Computed values

formula  symmetry  functional  energy difference between the n-type and p-type doping limits [eV]
Zn2Ga2S5  P1  derived from HSE06, and from the study of doping limits (r²SCAN, against HSE06's band edges)  0.67
β-SiC  -  derived from HSE06, and from the study of doping limits (r²SCAN, against HSE06's band edges)  5.16
Li2MgSnSe4  I-42m  derived from HSE06, and from the study of doping limits (r²SCAN+rVV10, against HSE06's band edges)  1.04
Cu2Al2Si5Se6S4  C2  derived from HSE06, and from the study of doping limits (r²SCAN+rVV10, against HSE06's band edges)  0.86
GaAl3Te5  R32  derived from HSE06, and from the study of doping limits (r²SCAN+rVV10, against HSE06's band edges)  0.05
Li2CdSe2  P4_2/nmc  derived from HSE06, and from the study of doping limits (r²SCAN+rVV10, against HSE06's band edges)  1.09
Mg2PdO4  Cm  derived from HSE06, and from the study of doping limits (r²SCAN, against HSE06's band edges)  0.61
ZnAlPSe  R3m  derived from HSE06, and from the study of doping limits (r²SCAN+rVV10, against HSE06's band edges)  1.09
LiAgCd2Ga2S6  Pc  derived from HSE06, and from the study of doping limits (r²SCAN, against HSE06's band edges)  1.17
ZnIn10Al8SiP20  P1  derived from HSE06, and from the study of doping limits (r²SCAN+rVV10, against HSE06's band edges)  0.49
ordered MgTe0.25Se0.75  R3m  derived from HSE06, and from the study of doping limits (r²SCAN+rVV10, against HSE06's band edges)  3.15
MgGeP2  I-42d  derived from HSE06+D3, and from the study of doping limits (r²SCAN, against HSE06's band edges)  1.42